Relaxed structures from a DFT study of interstitial Cu at the P core of the 90° Shockley partial in InP (F-43m)

They can include metastable forms and reference structures, such as a clean host or a free molecule. Learned potentials proposed many of the starting structures, and made any amorphous part.

The defect in the dipole's cell (CuIn288P288, charge +1), relaxed in r2SCAN:
577
Lattice="20.4103 -20.5032 0.021 22.9027 20.5032 -0.0398 0 0 16.707" pbc="T T T"
P 11.421 -10.669 0.021
P 21.14 -7.266 0.001
P 28.308 -7.268 0
In 8.955 -6.366 0.014
In 23.548 -6.404 0.002
In 30.708 -6.436 0.022
P 30.788 -3.868 0.008
P 37.697 -3.932 -0.002
P 8.853 -3.812 0.013
P 23.696 -3.83 -0.002
In 3.968 -2.978 0.005
In 1.111 0.425 0.001
In 8.185 0.405 0.032
P 36.883 2.933 -0.009
P 22.091 2.975 0.032
P 17.44 6.448 0.002
P 24.614 6.433 -0.009
P 31.893 6.362 0.038
In 27.04 7.275 -0.002
In 34.317 7.252 -0.008
P 12.651 9.788 -0.016
P 19.844 9.846 -0.002
P 27.061 9.832 -0.007
In 15.043 10.625 0.03
In 22.243 10.699 -0.013
In 29.482 10.689 0.006
P 29.445 13.249 -0.016
P 22.188 13.253 -0.017
In 17.395 14.024 -0.006
In 24.593 14.107 -0.023
In 19.643 17.492 -0.032
P 3.535 -0.442 0.065
In 31.884 3.784 0.112
P 15.01 13.172 0.087
In 14.537 0.587 0.195
In 33.192 -3.09 0.287
P 33.94 -0.619 0.901
In 12.045 0.592 1.467
P 36.012 -0.631 1.742
P 12.753 -3.72 1.927
In 12.675 -6.3 2.028
P 30.063 -0.5 2.005
P 22.987 -0.435 2.049
In 25.458 0.448 1.981
In 40.852 0.447 2.038
P 11.42 3.036 2.012
In 6.756 3.894 2.03
In 13.777 3.942 2.045
In 9.067 7.278 2.028
In 23.229 17.511 2.048
P 22.844 20.056 2.045
P 17.628 -17.509 2.088
In 20.04 -16.651 2.093
P 19.917 -14.097 2.091
P 27.085 -14.062 2.065
In 15.037 -13.27 2.097
In 22.323 -13.246 2.09
P 15.039 -10.69 2.092
P 22.29 -10.687 2.087
P 29.452 -10.683 2.076
In 31.861 -9.903 2.087
In 10.223 -9.761 2.115
In 17.466 -9.833 2.094
In 24.688 -9.827 2.087
P 31.849 -7.364 2.092
P 17.513 -7.265 2.098
P 24.725 -7.268 2.085
P 10.235 -7.176 2.101
In 19.94 -6.426 2.092
In 27.127 -6.429 2.084
P 20.068 -3.855 2.096
P 27.235 -3.867 2.074
P 5.226 -3.815 2.105
In 36.52 -3.144 2.102
In 22.49 -3.028 2.083
In 29.633 -3.042 2.093
In 7.649 -2.914 2.139
In 15.274 -2.932 2.058
P 15.906 -0.442 2.117
In 4.785 0.429 2.13
In 18.275 0.424 2.106
Cu 22.426 1.822 2.082
P 4.393 2.975 2.069
P 18.466 2.987 2.081
P 25.73 3.002 2.06
In 35.555 3.72 2.079
In 28.194 3.833 2.072
In 20.783 3.985 2.084
P 35.514 6.316 2.068
P 28.257 6.397 2.081
P 13.841 6.474 2.08
P 21.011 6.488 2.086
In 30.692 7.245 2.131
In 16.241 7.267 2.092
In 23.436 7.3 2.083
P 16.247 9.809 2.115
P 30.713 9.824 2.095
P 23.445 9.851 2.081
In 18.635 10.666 2.093
In 25.858 10.707 2.081
P 18.589 13.215 2.094
P 25.817 13.264 2.071
In 20.975 14.086 2.075
In 28.234 14.131 2.076
P 20.842 16.641 2.057
In 34.23 -6.543 2.222
P 7.239 -0.377 2.251
P 33.044 2.883 2.25
P 34.171 -4.005 2.408
In 32.367 0.414 2.652
P 12.318 -0.423 3.854
In 28.853 0.432 4.039
In 37.093 0.425 3.992
In 11.642 -2.889 4.087
P 26.466 -0.442 4.131
P 39.569 -0.44 4.055
In 1.137 0.432 4.15
P 14.907 2.969 4.12
P 22.105 2.978 4.127
P 36.855 2.968 4.149
P 7.875 3.103 4.141
In 39.295 3.837 4.13
In 10.264 3.937 4.113
P 10.258 6.478 4.118
P 24.441 16.649 4.141
In 19.643 17.524 4.133
P 21.231 -17.521 4.18
In 23.631 -16.663 4.182
P 16.281 -14.107 4.179
P 23.51 -14.109 4.178
In 18.702 -13.251 4.178
In 25.904 -13.255 4.171
P 11.425 -10.681 4.194
P 18.68 -10.691 4.177
P 25.858 -10.701 4.173
In 28.254 -9.877 4.168
In 13.838 -9.772 4.172
In 21.094 -9.839 4.175
P 21.143 -7.276 4.174
P 28.253 -7.333 4.174
P 13.859 -7.188 4.151
In 30.666 -6.597 4.186
In 16.308 -6.377 4.184
In 23.547 -6.411 4.169
In 9.034 -6.236 4.193
P 30.647 -4.072 4.166
P 37.708 -3.906 4.204
P 16.418 -3.812 4.192
P 23.69 -3.842 4.166
P 9.067 -3.631 4.198
In 3.942 -2.99 4.183
In 18.878 -2.993 4.19
In 26.101 -2.99 4.157
P 19.329 -0.455 4.24
P 3.541 -0.448 4.173
In 14.71 0.396 4.194
P 29.372 2.95 4.184
In 17.281 3.84 4.17
In 24.538 3.878 4.16
P 17.406 6.393 4.181
P 24.631 6.432 4.165
P 31.889 6.352 4.243
In 34.32 7.237 4.163
In 12.653 7.287 4.169
In 19.79 7.272 4.191
In 27.056 7.29 4.166
P 12.644 9.826 4.174
P 19.83 9.819 4.181
P 27.088 9.855 4.164
In 15.051 10.613 4.212
In 22.228 10.682 4.172
In 29.512 10.738 4.175
P 22.179 13.236 4.163
P 29.513 13.316 4.158
In 17.397 14.042 4.189
In 24.581 14.096 4.157
In 21.751 0.341 4.277
In 31.868 3.775 4.333
P 15.03 13.151 4.264
In 8.358 0.585 4.379
In 32.935 -3.13 4.488
P 32.265 -0.639 5.128
In 10.842 0.585 5.652
P 30.186 -0.634 5.95
P 36.13 -0.505 6.136
In 40.824 0.431 6.146
In 29.589 -3.129 6.238
In 25.391 0.469 6.245
P 11.428 3.034 6.177
P 18.47 2.963 6.247
In 13.814 3.856 6.227
In 28.149 3.862 6.245
P 13.836 6.412 6.239
P 21.012 6.385 6.247
In 9.068 7.273 6.22
P 25.806 13.242 6.243
In 20.976 14.094 6.249
In 28.221 14.106 6.24
P 20.837 16.652 6.225
In 23.226 17.522 6.226
P 22.853 20.071 6.192
P 17.604 -17.52 6.261
In 20.023 -16.664 6.266
P 19.906 -14.107 6.269
P 27.085 -14.068 6.273
In 22.315 -13.256 6.267
In 15.078 -13.225 6.268
P 15.056 -10.659 6.256
P 22.281 -10.696 6.266
P 29.453 -10.683 6.26
In 31.856 -9.882 6.288
In 10.224 -9.767 6.281
In 17.483 -9.821 6.263
In 24.679 -9.834 6.257
P 17.53 -7.261 6.256
P 24.71 -7.277 6.26
P 31.849 -7.341 6.299
P 10.233 -7.181 6.278
In 27.113 -6.455 6.263
In 19.954 -6.418 6.263
In 12.672 -6.304 6.264
P 20.104 -3.858 6.258
P 27.194 -3.898 6.258
P 5.204 -3.846 6.262
P 12.738 -3.72 6.269
In 36.512 -3.053 6.277
In 22.529 -3.007 6.269
In 7.615 -2.922 6.264
In 15.238 -2.922 6.305
P 22.993 -0.465 6.301
P 6.993 -0.435 6.314
In 4.625 0.423 6.296
In 18.099 0.418 6.325
P 4.384 2.98 6.257
P 25.703 3.01 6.256
In 20.861 3.828 6.261
In 35.647 3.843 6.278
In 6.757 3.884 6.257
P 28.244 6.419 6.263
P 35.563 6.402 6.254
In 16.226 7.247 6.275
In 23.413 7.271 6.254
In 30.677 7.27 6.307
P 16.244 9.794 6.298
P 23.438 9.826 6.255
P 30.707 9.841 6.27
In 18.634 10.653 6.272
In 25.851 10.684 6.252
P 18.597 13.201 6.268
In 34.24 -6.534 6.368
P 15.647 -0.384 6.419
P 33.227 2.938 6.433
P 34.195 -3.99 6.486
In 33.855 0.463 6.823
P 10.574 -0.439 8.028
In 29.145 0.435 8.192
In 37.368 0.401 8.169
In 25.896 -13.205 8.345
P 25.876 -10.655 8.347
In 28.279 -9.824 8.344
P 13.896 -7.233 8.327
P 16.483 -3.848 8.346
In 26.109 -2.964 8.342
In 11.268 -2.906 8.261
P 19.367 -0.462 8.345
P 39.751 -0.457 8.279
P 26.657 -0.435 8.261
In 21.765 0.433 8.342
P 36.883 2.933 8.345
P 7.933 2.98 8.323
P 22.082 2.98 8.333
P 29.4 2.976 8.312
P 15.005 3.1 8.333
In 10.291 3.892 8.276
In 24.498 3.871 8.341
In 39.298 3.85 8.323
P 10.256 6.439 8.301
P 24.607 6.422 8.347
In 12.656 7.246 8.327
In 19.84 7.272 8.347
In 34.315 7.252 8.346
P 12.65 9.788 8.34
P 27.059 9.828 8.347
In 22.241 10.694 8.344
P 22.187 13.249 8.338
P 29.443 13.247 8.338
In 24.592 14.105 8.332
P 24.458 16.66 8.314
In 19.643 17.491 8.322
P 21.22 -17.524 8.356
In 23.617 -16.661 8.36
P 16.284 -14.094 8.36
P 23.513 -14.101 8.356
In 18.705 -13.243 8.36
P 11.421 -10.669 8.375
P 18.678 -10.681 8.357
In 13.848 -9.803 8.352
In 21.093 -9.832 8.355
P 21.14 -7.269 8.356
P 28.306 -7.267 8.353
In 8.954 -6.367 8.369
In 16.335 -6.403 8.35
In 23.55 -6.413 8.355
In 30.706 -6.436 8.375
P 23.704 -3.85 8.355
P 30.786 -3.868 8.361
P 37.697 -3.933 8.354
P 8.852 -3.814 8.368
In 3.967 -2.979 8.359
In 18.925 -2.998 8.354
P 3.534 -0.443 8.418
In 1.11 0.425 8.355
In 8.184 0.405 8.387
In 17.377 3.899 8.353
P 17.448 6.439 8.356
P 31.891 6.36 8.392
In 27.03 7.27 8.353
P 19.85 9.822 8.354
In 15.043 10.623 8.387
In 29.479 10.686 8.361
P 15.009 13.171 8.442
In 17.395 14.022 8.353
In 31.878 3.782 8.466
In 33.189 -3.09 8.64
In 14.538 0.589 8.553
P 33.939 -0.619 9.255
In 12.046 0.593 9.819
P 36.011 -0.631 10.096
P 12.753 -3.722 10.28
In 25.399 0.446 10.341
P 17.628 -17.51 10.441
In 20.039 -16.651 10.447
P 19.916 -14.097 10.445
P 27.083 -14.061 10.419
In 22.323 -13.247 10.443
P 15.04 -10.69 10.446
P 22.289 -10.689 10.44
P 29.45 -10.682 10.429
In 31.859 -9.902 10.44
In 17.467 -9.83 10.447
In 24.689 -9.831 10.441
P 31.847 -7.363 10.446
P 24.727 -7.275 10.439
In 19.945 -6.415 10.445
In 27.125 -6.427 10.437
In 12.674 -6.301 10.382
P 20.102 -3.852 10.449
P 27.233 -3.866 10.428
In 22.524 -2.979 10.432
In 29.63 -3.043 10.447
In 15.276 -2.934 10.411
P 30.062 -0.502 10.358
P 22.959 -0.437 10.409
In 40.852 0.446 10.392
P 4.392 2.975 10.423
P 11.429 3.039 10.365
P 18.515 2.974 10.435
P 25.714 2.992 10.414
In 35.554 3.72 10.432
In 28.172 3.828 10.425
In 6.754 3.894 10.383
In 13.79 3.94 10.398
In 20.904 3.85 10.436
P 35.514 6.316 10.421
P 21.015 6.404 10.439
P 28.25 6.393 10.434
P 13.846 6.473 10.434
In 9.065 7.279 10.381
In 16.25 7.26 10.446
In 23.412 7.284 10.437
P 23.442 9.84 10.435
P 30.711 9.821 10.449
In 18.642 10.651 10.446
In 25.853 10.701 10.434
P 18.591 13.204 10.447
P 25.815 13.259 10.424
In 20.974 14.084 10.429
In 28.232 14.128 10.429
P 20.841 16.638 10.41
In 23.228 17.509 10.402
P 22.844 20.054 10.399
In 15.037 -13.269 10.45
In 10.221 -9.763 10.468
P 17.519 -7.263 10.452
P 10.234 -7.178 10.455
P 5.224 -3.817 10.459
In 36.519 -3.144 10.455
In 7.647 -2.915 10.493
P 15.906 -0.447 10.469
In 4.784 0.429 10.483
In 18.276 0.418 10.46
In 30.686 7.242 10.484
P 16.251 9.804 10.468
In 34.227 -6.543 10.575
P 7.237 -0.378 10.604
P 33.041 2.883 10.603
P 34.17 -4.004 10.761
In 32.364 0.415 11.004
P 12.317 -0.422 12.206
In 37.092 0.425 12.345
In 11.641 -2.888 12.438
P 39.569 -0.441 12.409
In 28.843 0.429 12.387
P 21.23 -17.521 12.533
In 23.63 -16.663 12.536
P 16.281 -14.107 12.532
P 23.509 -14.109 12.532
In 18.702 -13.252 12.531
In 25.904 -13.255 12.526
P 11.425 -10.681 12.547
P 18.68 -10.691 12.53
P 25.857 -10.701 12.529
In 28.253 -9.876 12.522
In 13.839 -9.771 12.524
In 21.094 -9.84 12.528
P 21.143 -7.279 12.527
P 28.252 -7.332 12.527
P 13.863 -7.186 12.503
In 30.664 -6.597 12.54
In 16.312 -6.372 12.534
In 23.548 -6.417 12.522
In 9.033 -6.237 12.546
P 30.645 -4.072 12.521
P 23.696 -3.859 12.513
P 16.431 -3.807 12.542
In 3.941 -2.991 12.537
In 18.895 -2.976 12.526
In 26.099 -2.99 12.513
P 3.54 -0.449 12.527
P 26.458 -0.442 12.477
In 1.137 0.431 12.503
In 14.71 0.396 12.542
In 21.791 0.428 12.513
P 29.365 2.948 12.534
P 14.927 2.968 12.472
P 22.097 2.978 12.527
P 36.855 2.968 12.501
P 7.875 3.103 12.493
In 17.312 3.828 12.511
In 39.295 3.836 12.483
In 10.264 3.937 12.462
In 24.514 3.862 12.505
P 17.415 6.384 12.534
P 24.624 6.421 12.516
P 10.258 6.479 12.47
In 19.81 7.238 12.528
In 34.318 7.236 12.516
In 12.654 7.287 12.519
In 27.045 7.285 12.518
P 12.643 9.826 12.526
P 19.836 9.794 12.533
P 27.086 9.851 12.517
In 22.227 10.678 12.523
In 29.509 10.735 12.527
P 22.178 13.233 12.516
P 29.512 13.314 12.511
In 17.397 14.041 12.538
In 24.58 14.093 12.51
P 24.44 16.647 12.495
In 19.642 17.524 12.486
P 37.708 -3.907 12.556
P 9.066 -3.632 12.551
P 19.366 -0.443 12.586
P 31.887 6.351 12.596
In 15.051 10.612 12.562
P 15.03 13.151 12.616
In 8.357 0.585 12.732
In 31.862 3.774 12.685
In 32.933 -3.13 12.841
P 32.264 -0.638 13.48
In 10.841 0.586 14.002
P 30.185 -0.635 14.299
P 36.13 -0.505 14.49
In 40.823 0.431 14.499
P 11.429 3.035 14.526
P 22.853 20.071 14.546
P 17.604 -17.52 14.614
In 20.023 -16.664 14.619
P 19.906 -14.107 14.622
P 27.085 -14.068 14.627
In 22.315 -13.256 14.621
In 15.078 -13.225 14.621
P 15.056 -10.659 14.609
P 22.281 -10.695 14.62
P 29.453 -10.683 14.613
In 31.856 -9.881 14.64
In 10.224 -9.767 14.633
In 17.483 -9.821 14.616
In 24.679 -9.834 14.614
P 17.531 -7.26 14.608
P 24.709 -7.276 14.618
P 10.233 -7.181 14.63
In 27.113 -6.455 14.618
In 19.954 -6.418 14.612
In 12.672 -6.304 14.615
P 20.105 -3.858 14.603
P 27.193 -3.899 14.615
P 5.204 -3.846 14.615
P 12.738 -3.72 14.62
In 29.589 -3.129 14.594
In 36.512 -3.053 14.628
In 22.53 -3.006 14.598
In 7.615 -2.922 14.617
In 15.239 -2.922 14.648
P 22.994 -0.465 14.572
In 4.624 0.423 14.65
In 18.1 0.417 14.644
In 25.392 0.469 14.595
P 4.383 2.98 14.61
P 18.473 2.963 14.617
P 25.703 3.01 14.603
In 20.865 3.826 14.592
In 35.647 3.843 14.63
In 6.757 3.884 14.609
In 13.814 3.857 14.568
In 28.148 3.862 14.597
P 13.836 6.412 14.59
P 21.012 6.383 14.623
P 28.244 6.418 14.614
P 35.563 6.402 14.606
In 16.226 7.247 14.618
In 9.068 7.273 14.572
In 23.413 7.271 14.601
P 16.244 9.794 14.648
P 23.438 9.826 14.608
P 30.707 9.841 14.623
In 18.634 10.652 14.611
In 25.851 10.684 14.604
P 18.596 13.201 14.616
P 25.806 13.242 14.596
In 20.976 14.094 14.6
In 28.221 14.105 14.593
P 20.837 16.652 14.578
In 23.226 17.522 14.58
P 31.848 -7.34 14.652
In 34.24 -6.534 14.72
P 6.993 -0.435 14.667
In 30.677 7.27 14.659
P 34.195 -3.989 14.838
P 15.648 -0.384 14.768
P 33.227 2.938 14.783
In 33.854 0.462 15.176
P 10.576 -0.437 16.38
In 29.162 0.437 16.539
In 37.368 0.401 16.522
In 11.27 -2.905 16.612
P 39.752 -0.456 16.633
P 26.672 -0.438 16.601
In 21.732 0.341 16.581
In 10.291 3.891 16.626
P 21.221 -17.523 16.71
In 23.618 -16.661 16.714
P 16.285 -14.094 16.714
P 23.514 -14.101 16.709
In 18.706 -13.242 16.713
In 25.897 -13.205 16.699
P 18.678 -10.68 16.71
P 25.876 -10.654 16.703
In 13.847 -9.804 16.704
In 21.094 -9.83 16.708
In 28.281 -9.825 16.698
P 13.893 -7.235 16.68
In 16.331 -6.408 16.701
P 16.471 -3.852 16.696
In 18.909 -3.013 16.69
In 26.111 -2.965 16.698
P 19.333 -0.473 16.692
P 7.933 2.98 16.675
P 29.407 2.978 16.662
P 14.985 3.101 16.684
In 17.347 3.909 16.692
In 24.521 3.887 16.686
In 39.298 3.851 16.677
P 10.256 6.439 16.653
In 12.655 7.247 16.677
In 19.821 7.304 16.683
P 24.458 16.661 16.667
